Q: What does DFT-PBEsol give for the RaAgSF(100) surface (P4/nmm) (4.3-Å-thick slab)?
A: The surface formation energy is 0.59 J m⁻².

Q: What does r2SCAN+SOC give for the Ta3W2Mo2(010) surface (P-1) (11.9-Å-thick slab) (remark: doubtful: it includes the strain energy of another functional's geometry)?
A: The surface formation energy is 3.48 J m⁻².

Q: What does DFT-HSE06 give for the MgLaYAg(110) surface (P4mm) (7.9-Å-thick slab) (remark: doubtful: it includes the strain energy of another functional's geometry)?
A: The surface formation energy is 0.92 J m⁻².

Q: What does PET-MAD-S 1.6+D3(BJ) (machine-learned potential) give for the RaAg2SiSe4(001) surface (I222) (12.5-Å-thick slab) (remark: doubtful)?
A: The surface formation energy is 0.47 J m⁻².